Computed values

DFT-PBEsol predicts that ordered ZnSe₀.₂₅Te₀.₇₅ (Amm2) has a directionally averaged hole effective mass (harmonic mean) of 0.186 m0, a G_Hill of 24.94 GPa, an E_VRH of 64.70 GPa, a ν_VRH of 0.297 and a longitudinal acoustic velocity (polycrystalline average) of 3.903 km s⁻¹.

hybrid DFT (HSE06) predicts that Pd₂La₂GeAs (P-6m2) (remark: doubtful: it includes the strain energy of another functional's geometry) has a formation energy per atom of -1.30 eV per atom.

vdW-DF3-opt1 predicts that Nb₂Ta₂CN (P3m1) (biaxial ε∥ = +2%, (11-20) plane) has a calculated energy gap of 0.00 eV.

DFT (LDA) gives NiIrYP₂ (I-4m2) a cell volume per atom of 14.5 A^3/atom.

DFT-PBEsol gives In₃TiSc₂ (P4/mmm) (remark: doubtful: the cells may be in different spin or electronic states, so their differences needn't come from the stated change) an ω_max(Γ) of the simulation cell of 253.1 cm^-1.

HISS gives Ga₂Au₂ScSr (P-3m1) an average DOS within approximately ±0.2 eV of the Fermi level of 0.327 states/eV per atom.

hybrid DFT (HSE06) gives Al₄Ir₅RuMo₂ (I4/mmm) (-0.8% [100] uniaxial strain) a cell volume per atom of 13.6 A^3/atom.

DFT-PBEsol gives cubic pyrochlore Ta₂Ca₂O₇ (-3% [111] uniaxial strain) a lowest q = 0 optical phonon frequency ν_opt (minus sign if imaginary) of 37.61 cm^-1, a mean clamped-ion dielectric constant of 4.948, a polarization-averaged long-wavelength refractive index of 2.224 and a linear birefringence (e-ray index minus o-ray index) of -0.022.

mTASK predicts that ordered Sr₀.₂₅Ca₀.₇₅S (R-3m) has an electron band mass of 0.44 m0.

PBEsol+DMFT gives ilmenite-type LiNbO3 (R-3) a long-time d-shell moment in the paramagnet (maximum over sites) of 0.049 μB and a largest equal-time local magnetic moment of any d shell of 1.366 μB.

hybrid DFT (HSE06) predicts that SnHf₂ (Cmmm) (biaxial ε∥ = +2%, (100) plane) has a cell volume per atom of 22.0 A^3/atom.

r²SCAN+SOC gives Zn₂Cu₂MgSr (P-3m1) an average DOS within approximately ±0.2 eV of the Fermi level of 0.422 states/eV per atom.